r²SCAN-D4//ωB97X-D3(BJ) run on gaseous SeOF2, name: difluorooxoselenium (remark: not checked against measurements) finished: VIE = 12.10 eV, first adiabatic ionization energy = 11.76 eV, vertical EA = 0.06 eV, anion vertical detachment energy = 3.54 eV
B2GP-PLYP-D3(BJ)//ωB97X-D3(BJ) run on gaseous Sb(SiMe3), name: (trimethylsilyl)antimony (remark: not checked against measurements) finished: VIE = 7.89 eV, ionization energy (adiabatic, cation rearranged) = 7.65 eV, vertical EA = 1.30 eV, AEA = 1.43 eV, anion vertical detachment energy = 1.53 eV